Calculated properties

## HfTiSi (space group Ima2)
PET-OMat-S (machine-learned potential) results
minimum optical phonon frequency ω_min at the Γ point (imaginary modes negative): 116.2 cm⁻¹